Simulation summary

Calculations on BaCo4Se4 [I4/m] (double counting: fixed, kelvin: 600) with PBEsol+DMFT at 600 K with a fixed double counting yield a magnetic ions' share of the states at the poorer edge of the gap by DMFT, taken as 0 if there is no gap or a wide band sets it of 0.0 %.